DFT results

formula; space group; system; method; valence band maximum below the vacuum level [eV]
Cd2Mg2S3Te (11-20); R3m, no. 160; 8.4 Å film; DFT-PBEsol; 5.78
powellite (MoCaO4); -; (001) slab, 5.7 Å film; r²SCAN+rVV10; 7.68